DFT results

Within AM05, Ta substituting for Hf (site 1 of 2) in Hf2GeSiO8 (I-4) (1 in 4) (remark: doubtful: it includes the strain energy of another functional's geometry) is found to have a substitution energy of 3.89 eV.

Within PBEsol, the (110) FeCoNi2 surface (Pmmm, No. 47) (8.0 Å thin film) is found to have a net magnetic moment μ of 1.43 μ_B/atom.

The (100) surface of Bi2O2Se (I4/mmm) (3.9 Å film) was studied in r²SCAN, where its CBM depth below vacuum equals 3.27 eV.

Neutral v_Ta in K2TaNbO6 (Fm-3m, No. 225) (40-atom cell, chemical potentials of the pure elements) was studied in SevenNet-0 (machine-learned potential), where its E_f equals 16.96 eV.